Calculated properties

Compound, Method, Remark, Result
Pt3Ga/ZnO(0001) stack, r2SCAN with HSE06 band edges, this method failed its lab check, φBn 0.37 eV; φBp 2.13 eV
"ZrSi/Si(001) stack, with interfacial Hf", r2SCAN with HSE06 band edges, this method failed its lab check, φBn 0.44 eV; φBp 0.67 eV
Pd(001) on a LiF(001) (rock salt type) substrate, r2SCAN+rVV10 with HSE06 band edges, -, φBn 6.83 eV
Y2C/GaN(000-1) stack, r2SCAN with HSE06 band edges, this method failed its lab check, φBn 0.54 eV; φBp 2.61 eV
rhombohedral KLaO2(10-14) covered by cubic ZrRu(100), r2SCAN+rVV10 with HSE06 band edges, this method failed a lab check: a barrier's change between two metals on one substrate, φBn 2.14 eV; φBp 2.99 eV
ML PdS2 on an In(101) electrode, r2SCAN+rVV10 with HSE06 band edges, "this method failed a lab check: a barrier's change between two contacts, against spectra", φBn 0.442 eV; φBp 1.795 eV
Ba(110) on a MgSiN2(100) (β-NaFeO2 type) substrate, r2SCAN+rVV10 with HSE06 band edges, -, φBn 2.59 eV
Pt(111) on a Sc2O3(110) (bixbyite type) substrate, r2SCAN+rVV10 with HSE06 band edges, -, φBn 3.10 eV
Pnma Ni3B(001) on P21/c Ba3P14(010), r2SCAN+rVV10 with HSE06 band edges, this method failed a lab check: a barrier's change between two metals on one substrate, φBn 1.20 eV; φBp 1.23 eV
GaN/a-Sc0.7Ge0.3O1.65 interface, r2SCAN with hybrid band edges, a learned potential made the glass; this method failed a lab check: barrier for electrons, "conduction band offset (CBO, barrier for electrons) 1.649 eV"
HfNi2Ga/AlN(000-1) stack, r2SCAN with HSE06 band edges, this method failed its lab check, φBn 2.31 eV; φBp 3.30 eV
Pd(001) on a BaF2(111) (fluorite type) substrate, r2SCAN+rVV10 with HSE06 band edges, -, φBn 4.07 eV
IrSi/BeTe(001) stack, r2SCAN with HSE06 band edges, this method failed a lab check: a barrier's change between two contacts on one III–V crystal; this method failed a lab check: a barrier's change between two nitrides or other such compounds on Si or Ge, φBn 2.01 eV; φBp 0.40 eV
ZrC/Ge(110) stack, r2SCAN with HSE06 band edges, this method failed its lab check, φBn 0.49 eV; φBp 0.16 eV
Zr3In/diamond(111) stack, r2SCAN with HSE06 band edges, this method failed its lab check, φBn 4.08 eV; φBp 1.21 eV
ScAg/ZnO(10-10) stack, r2SCAN with HSE06 band edges, this method failed its lab check, φBn -0.19 eV; φBp 2.69 eV